Simulation summary

r²SCAN run on EuAl₂S₄ (europium thioaluminate) (space group Cccm) (remark: the magnetic order is undecided) finished: maximum atomic magnetic moment μ_max = 6.90 μ_B, μ_0M = 0.50 T, energy gain of the FM state over the most stable alternative spin configuration = 0.0 meV per magnetic atom
r²SCAN run on Gd₄Ag₉In₃ (space group I4/mmm) finished: maximum atomic magnetic moment μ_max = 7.16 μ_B, μ_0M = 0.00 T, magnitude of the spin polarisation P at the Fermi energy = 0.0 %, energy gain of the FM state over the most stable alternative spin configuration = -12 meV per magnetic atom